r²SCAN+rVV10 predicts that a Hf atom (bonded to 4 O) of gaseous tetramethoxohafnium (Hf(OMe)4) (free molecule) has a d(Hf–O) of 1.92 Å.

r²SCAN+rVV10 predicts that a Hf atom (in Cl3GaHHfO2; bonded to O and 3 Cl, and to O of the surface) of the adsorbed product of the step Ga-O-H* + HfCl4 → Ga-O-HfCl3* + HCl (earlier: GaMe3 binds at O-H and loses Me as CH4, then H2O replaces the grafted group's Me with OH, releasing CH4 (twice)) on α-cristobalite SiO$_2$(101) surface with 4.9 single silanol groups per nm² (adsorbed at a surface density of 0.61 × 10¹⁴ per cm²) (remark: the product may have lower forms) has a d(Hf–O) of 1.88 Å, a smallest bonded Hf–Cl distance of 2.33 Å, a longest Hf–Cl bond of 2.37 Å, an interatomic distance of the Hf-O bond (adsorbate to substrate) of 2.47 Å and a height relative to the topmost heavy atom of the surface before adsorption of 2.0 Å.

r²SCAN+rVV10 predicts that a Hf atom (in C13H17HfO; bonded to O and 10 C, and to Si of the surface) of the adsorbed product of the step Si-H* + Hf(MeCp)2Me(OMe) → Si-Hf(MeCp)2(OMe)* + CH4 on Si(100)-(2×1) with the dangling bond of every dimer atom saturated by one H (adsorbed at a surface density of 0.85 × 10¹⁴ per cm²) (remark: the product may have lower forms) has a d(Hf–O) of 1.92 Å, a smallest bonded Hf–C distance of 2.46 Å, a longest Hf–C bond of 2.54 Å, an interatomic distance of the Hf-Si bond (adsorbate to substrate) of 2.79 Å and a height relative to the topmost heavy atom of the surface before adsorption of 3.0 Å.